First-principles data

- BeZnCuAg3Si2Se7S in #1: HSE06 with spin-orbit coupling electron density-of-states effective mass on the n side 0.21 m_e, computed minimum direct gap minus fundamental gap 0.01 eV
- SnGaInBeAs4 in #82: HSE06 with spin-orbit coupling electron density-of-states effective mass on the n side 0.26 m_e, computed minimum direct gap minus fundamental gap 0.00 eV